GaInPAs (space group Pm) by PBE (remark: doubtful: it includes the strain energy of another functional's geometry) -> enthalpy of mixing ΔH_mix from the Pmn21 end members In2PAs and Ga2PAs 15.04 meV per atom
Ga3InP2As2 (space group Pm) by PBE (remark: doubtful: it includes the strain energy of another functional's geometry) -> enthalpy of mixing ΔH_mix from the Pmn21 end members In2PAs and Ga2PAs 12.15 meV per atom